Computed values

Formula	Case	Method	Remark	Result
surface reaction AlCl<sub>2</sub>_ads → AlCl_ads + Cl_ads on single-crystal Rh(211)	-	rev-vdW-DF2	this method missed its lab check	activation barrier from the adsorbed reactant 0.01 eV
the gas-phase dissociative ionization e⁻ + OiPr → Me2CO⁺ + H + 2 e⁻	parent molecule: isopropoxyl radical	r²SCAN-D4//ωB97X-D3(BJ)	not checked against measurements	thermochemical threshold energy at 0 K 9.88 eV
a-InGaZnO<sub>4</sub>	O atom (neighbours Ga at 1.85 Å (which has 4 O), Ga at 1.87 Å (3 O), Zn at 2.03 Å (4 O); 2.32 Å from the defect) at an O vacancy holding one H (charge -1; as H on metal; the missing O was bonded to 1 In, 1 Ga and 2 Zn; nearest metals Zn at 1.9 Å, Zn at 2.1 Å, In at 2.7 Å, Ga at 2.7 Å and Zn at 3.1 Å)	HSE06 ΔSCF on r²SCAN geometries	not checked against measurements; a learned potential made the glass; metals trap two of the electrons, and in HSE06 such forms are almost never as stable as charge +1; without the cell's charged background, about 0.2 eV higher per unit of positive charge	core-level O 1s binding-energy shift (relative to its element's mean in the defect-free film) -0.24 eV
gas-phase dissociation MoO2Cl(OEt)⁻ → MoOCl(OEt)⁻ + O	-	ωB97M-V//ωB97X-D3(BJ)	not checked against measurements; unsure, as CCSD(T) disagrees	dissociation energy at 0 K 6.52 eV
an interstitial O2 molecule in amorphous In-Ga oxide (In:Ga = 2:1)	at a site beside a void where it rests at charge 0 as a triplet O2 molecule, with O bonded to no metal, and O bonded to In at 2.62 Å	r2SCAN meta-GGA	a learned potential made the glass; not checked against measurements, and a related check on crystals missed; one site in one model	effective correlation energy U -0.07 eV
wurtzite GaN with Zn on 4.17% of the cation sites and Nb on 2.08% of the cation sites	stress-free, one quasi-random Ga45Zn2NbN48 cell, lowest unconstrained path found for polarization reversal in 48 formula units	DFT (PBEsol)	not checked against measurements	switching barrier 109.2 meV per formula unit
the reaction Ru(C2H5)Cp(CO)2* → Ru(cyclo[CCHCHCHCH])(C2H5)(CO)2* + H* on Ru(0001) precovered with 1.9 (Cp) per nm²	1.59 nm² cell	harmonic transition-state theory on RPBE//rev-vdW-DF2	may be too fast, as any rise to the separated fragments isn't counted	log10 of the reaction probability per collision from the gas (300 °C, if the layer doesn't block it) -12.7
gaseous ZnCl2(CO)	name: carbonyldichlorozinc	binary-encounter-Bethe (BEB) theory on Hartree-Fock orbitals with an ωB97M-V threshold	not checked against measurements	peak total electron-impact ionization cross section 11.2 Å²; electron energy at the peak of the ionization cross section 79 eV
H-precovered Si<sub>0.5</sub>Ge<sub>0.5</sub>(001)-(2×1), reaction site excepted	reaction Ge2H6(g) → GeH3* + GeH3* (dissociative adsorption) at the two atoms of one dimer (bare Si and bare Si), in-plane supercell area 2.46 nm²	HSE06-D3(BJ)//r²SCAN+rVV10	not checked against measurements; one random arrangement of the alloy	adsorption energy before reaction (negative if bound) -0.70 eV; reaction energy (from the separated reactants to the product) -2.83 eV
HBr adsorbed on Co(0001), with a full layer of H in fcc hollows	coverage 1.19 per nm², intact	vdW-DF2	not checked against measurements	adsorption energy (negative if bound) -0.17 eV
dipolar dissociation (DD) channel e⁻ + CHF<sub>2</sub> → H⁻ + [CF<sub>2</sub>]⁺ + e⁻ (gas phase)	-	B2GP-PLYP-D3(BJ)//ωB97X-D3(BJ)	not checked against measurements	thermochemical threshold energy at 0 K 13.51 eV
pair of neutral Se and Sn atoms in vacuum	lowest electronic state found, relative to the separated-atom limit	scalar-relativistic CCSD(T)	not checked against measurements	interaction energy (0.35 Å apart) 6899.7 eV; interaction energy (0.4 Å apart) 4887.1 eV; interaction energy (0.8 Å apart) 513.1 eV; interaction energy (0.9 Å apart) 312.0 eV; interaction energy (1 Å apart) 192.6 eV; interaction energy (1.1 Å apart) 121.6 eV
amorphous InGaZnO_x (In/Ga/Zn molar ratio 5/1/3)	O atom (bonded to 3 In and 1 Zn at 1.99 to 2.34 Å), quenched structure 4, no defects	HSE06 on r²SCAN geometries	such values missed their lab check; a learned potential made the glass	quadrupole coupling C_Q of ¹⁷O -2.02 MHz
amorphous InGaZnO_x (In/Ga/Zn molar ratio 3/2/1)	O atom (bonded to 2 Ga and 1 Zn; to 1 In, 2 Ga and 1 Zn without the defect; 2.39 Å from the defect) at an O vacancy holding one H (charge +1; as H on metal; the missing O was bonded to 2 In and 2 Ga; nearest metals Ga at 2.1 Å, In at 2.2 Å, In at 2.2 Å, Ga at 2.4 Å and In at 3.5 Å)	r2SCAN meta-GGA	not checked against measurements; a learned potential made the glass; without the cell's charged background, about 0.2 eV higher per unit of positive charge; with the core hole its sign may differ	initial-state O 1s binding-energy shift (relative to its element's mean in the defect-free film) 0.46 eV; initial-state O 1s binding-energy shift (relative to the same atom without the defect) 0.31 eV
amorphous indium-zinc oxide (1:3 In:Zn)	Zn atom (bonded to 5 O; 3.41 Å from the defect) at an O vacancy holding one H (charge -1; as H on metal; the missing O was bonded to 1 In and 3 Zn; nearest metals Zn at 1.5 Å, Zn at 1.7 Å, Zn at 1.8 Å, Zn at 2.6 Å and Zn at 2.9 Å)	r2SCAN meta-GGA	not checked against measurements; a learned potential made the glass; metals trap two of the electrons, and in HSE06 such forms are almost never as stable as charge +1; without the cell's charged background, about 0.2 eV higher per unit of positive charge; with the core hole its sign may differ	initial-state Zn 1s binding-energy shift (relative to its element's mean in the defect-free film) -0.16 eV; initial-state Zn 1s binding-energy shift (relative to the same atom without the defect) 0.05 eV
gaseous RuMe⁻	triplet, anion of: methylruthenium	ωB97X-D3(BJ)	-	zero-point energy 0.906 eV; lowest harmonic wavenumber 493 cm-1; highest harmonic wavenumber 3014 cm-1
amorphous indium-gallium oxide (3:1 In:Ga)	O atom (bonded to 2 In and 1 Ga; 2.97 Å from the defect) at interstitial H (charge -1; as H on metal; nearest metals In at 1.8 Å, In at 2.0 Å, Ga at 2.8 Å, In at 3.0 Å and Ga at 3.7 Å)	r2SCAN meta-GGA	such values missed their lab check; a learned potential made the glass; usually not the lowest form at this charge	quadrupole coupling C_Q of ¹⁷O 5.74 MHz; field-gradient asymmetry η 0.06
hydrogen-modified NiSi(010) (initially bare, 0.9 adsorbed H/nm², Pnma indexing with b as the smallest lattice constant)	reaction H(g) → H(surface), 1.13 nm² slab cell	r²SCAN+rVV10	not checked against measurements; the starting surface has a lower form	mean reaction energy (from zero up to this coverage) -3.00 eV
aqueous cleavage of the Si-O bond of Si(OPO(OH)2)(OSiH3)2-OSiH3 (a cluster model of SiO2) by OH⁻	associative pathway, 3 additional explicit waters, etchant concentration 1 mol/L	B3LYP-D4/C-PCM	this method missed its lab check	Gibbs energy rise at 25 °C (between the two points that set ωB97M-V's barrier) 58.8 kJ/mol
near-interface Si dangling bond with three C neighbours at nitrided SiO<sub>2</sub> on the (0001) and (000-1) faces of 4H-SiC	0.7 Å into the 4H-SiC from interface 1, the Si face, (0001), of 4H-SiC against nitrided SiO2, total charge 0, reaction: Si• + HF → Si-F + H	HSE06 hybrid DFT	one path at one site in one model; the reactants have a lower arrangement; not checked against measurements	forward barrier 1.01 eV
clean tungsten (110) surface	reaction Hf(NMe2)4 → C8H23HfN4* + H* (by C-H scission; Hf(NMe2)4 = tetrakis(dimethylamido)hafnium) at a full inhibitor layer of hexafluoroacetylacetone (enol) (bound by Hhfac → C5HO2F6* + ½ H2; 2.0 per nm²), less one molecule per cell,, 1.48 nm² periodic slab, gas held at 10 Pa	transition-state theory on r²SCAN+rVV10	not checked against measurements; with estimated vibrations	Arrhenius activation energy of the reaction from the adsorbed state (250 °C) 0.32 eV; log10 of the prefactor of the reaction from the adsorbed state in s⁻¹ (250 °C) 13.1; log10 of the rate constant of the reaction from the adsorbed state in s⁻¹ (250 °C) 10.1; log10 of the reverse rate constant in s⁻¹ (250 °C) -4.2; log10 of the reaction probability per collision (250 °C) 0.0
aqueous cleavage of the Si-O bond of Si(OH)2(O⁻)-OSiH3 (a cluster model of SiO2 in an alkali) by HF	associative pathway, 3 additional explicit waters, etchant concentration 1 mol/L	ωB97M-V/SMD//B3LYP-D4	this method missed its lab check; the change with temperature is unreliable	Gibbs energy barrier at 80 °C (largest rise from the reactants or any minimum reached first) 44.0 kJ/mol; log10 of the Eyring rate per bond in s⁻¹ (80 °C, 1 mol/L of etchant) 6.4
the gas-phase dissociative ionization e⁻ + BCl2(dmae) → BCl(dmae) + Cl⁺ + 2 e⁻	dmae: 2-dimethylaminoethoxo	B2GP-PLYP-D3(BJ)//ωB97X-D3(BJ)	not checked against measurements	thermochemical threshold energy at 0 K 17.98 eV
amorphous InGaZnO_x (In/Ga/Zn molar ratio 4/2/3)	O atom (bonded to 1 In, 1 Ga and 1 Zn; 3.85 Å from the defect) at interstitial H (charge -1; as a hydroxyl; nearest metals Zn at 2.5 Å, In at 2.5 Å, In at 2.5 Å, In at 2.7 Å and Zn at 2.9 Å)	HSE06 on r²SCAN geometries	such values missed their lab check; a learned potential made the glass; it may ionize in a larger cell; metals trap two of the electrons, and in HSE06 such forms are almost never as stable as charge +1	quadrupole coupling C_Q of ¹⁷O 3.27 MHz
Q³ α-cristobalite SiO<sub>2</sub>(101) surface (4.9 SiOH nm⁻²)	band of the Si-O stretch of OH bonded to Si (mixed with the motion of the slab's own bonds; the higher in wavenumber of 2 such; one mode per cell) at the reacting site after the step O-SiH3* + H2O → O-SiH2(OH)* + H2 (earlier: SiH3(NiPr2) binds at O-H and loses NiPr2 as HNiPr2), 1.6 nm² per periodic cell	rev-vdW-DF2	the product may have lower forms	mean length of the stretching bonds 1.630 Å
pair of neutral Ne and Sb atoms in vacuum	lowest electronic state found, relative to the separated-atom limit	scalar-relativistic CCSD(T)	not checked against measurements	interaction energy (3 Å apart) 0.123 eV; interaction energy (3.25 Å apart) 0.051 eV
unsupported (111) nanosheet comprising 4 cationic layers of orthorhombic Pbcn-HfO<sub>2</sub>	indices in the a, b, c = 4.9, 5.7, 5.2 Å setting, adsorbate-free	one-shot HSE06 on r²SCAN+rVV10 orbitals and geometries	this method missed its lab check; it may have no barrier to the lower form; only metastable; the k-mesh can miss a band edge	ionisation energy (from the bulk band edge, mean of both faces) 8.59 eV
single H2O inserted into amorphous In-Ga-Zn oxide (3:1:2 cation ratio) as an intact molecule or an OH pair	at a site beside a void where it rests at charge 0 as two hydroxyls, with O bonded to Zn at 1.90 Å, Zn at 1.96 Å, and O bonded to Zn at 1.93 Å, Zn at 2.04 Å, Zn at 2.13 Å	HISS	a learned potential made the glass; not checked against measurements, and a related check on crystals missed; one site in one model; includes a lasting rearrangement of the glass	energy as two hydroxyls less that as the whole molecule -1.42 eV
the gas-phase reaction [Ti(OH)4]2 → 2 Ti(OH)4	-	r²SCAN-D4//PBE0-D3(BJ)	not checked against measurements	dissociation enthalpy at 298 K 83.5 kJ/mol
SiH<sub>4</sub>* + Cl* -> SiH<sub>3</sub>* + HCl* step on the Ru/Si-terminated CsCl-type RuSi(110) slab	-	optB88-vdW//rev-vdW-DF2	not checked against measurements	reaction energy (each species adsorbed separately) 0.69 eV
gas-phase electron-impact dissociative ionization e + LuOF → LuF⁺ + O + 2e	-	CCSD(T)//ωB97X-D3(BJ)	not checked against measurements	thermochemical threshold energy at 0 K 12.14 eV
oxygen vacancy in amorphous In–Ga–Zn–O (In:Ga:Zn = 3:1:1)	average of 4 O sites with 4 nearest-neighbor In	HSE06 hybrid DFT	a learned potential made the glass; not checked against measurements; the RPA puts such levels lower in energy; leaves out sites that trap nothing; some of its traps are shallow in r2SCAN, and may ionise in a larger cell	transition level below conduction band (+2/0, after any downhill hop at each charge) -0.38 eV